monoclinic ScWN3 in C2/c by HSE06 -> theoretical energy band gap 2.91 eV
MnAlCl6 in C2, (001) surface by r2SCAN+rVV10 -> surface energy per unit area 0.10 J/m²
hexagonal Co2Si3 in P63/mmc, spin-paired calculation by r2SCAN -> enthalpy of formation -0.28 eV atom⁻¹
orthorhombic Ge4TeSe3 in Pmn21 by G0W0@r2SCAN (with r2SCAN's spin-orbit coupling added) -> theoretical direct QP gap (G₀W₀+SOC) 0.87 eV, lowest direct bandgap relative to the fundamental bandgap (one-shot GW with spin-orbit interaction) 0.09 eV
hR24-WB3, (10-14) face by r2SCAN -> surface energy per unit area 3.40 J/m²
cubic RuIr7 in Fm-3m by r2SCAN -> mass per unit volume 21.31 g/cc, E_hull (compound itself excluded from the hull) 5 meV atom⁻¹, E_coh 7.02 eV atom⁻¹, DOS(EF) 0.82 per eV per atom
CsPrO2 in P63/mmc by the study of doping limits (r2SCAN, against HSE06's band edges) -> n-type Fermi-level pinning position below the conduction band edge 0.45 eV, E_pin(p-type) − E_VBM 0.74 eV, lower of the n-type and p-type doping limits 0.45 eV
orthorhombic Mn3B in Cmcm by r2SCAN -> shear modulus 117 GPa, modulus of elasticity in tension 261 GPa
orthorhombic SrAu2SnS4 in C2221, (011) face by r2SCAN -> ionization potential (IP) 5.88 eV
Lu8Y7FeO16(O2)8 in Cm by PBE0 -> theoretical energy band gap 4.49 eV
Pb2ZrTiO6 in I4mm, (001) surface by r2SCAN -> surface energy per unit area 0.75 J/m²
Bi3Cd5O12 in R-3 by r2SCAN -> enthalpy of formation -1.07 eV atom⁻¹
Rh7B3 in P63mc, (10-10) surface by r2SCAN -> surface energy per unit area 2.18 J/m²
tetragonal EuBiO2Br2 in P4mm by r2SCAN+rVV10 (remark: the magnetic order is undecided) -> net magnetization 1.00 μB per atom
monoclinic CsAlS3 in P21/c by r2SCAN+rVV10 -> elongation ratio of the Wulff shape 3, flatness of the crystal's equilibrium form 1.07, largest {hkl} Wulff area fraction 49 %, surface energy weighted by Wulff facet area fractions 0.27 J/m², ΔEf (5 nm particle) -1.157 eV atom⁻¹, sphericity Ψ of the equilibrium particle shape 0.80
tetragonal CuBe2InS4 in I-42m by r2SCAN -> theoretical energy band gap 2.06 eV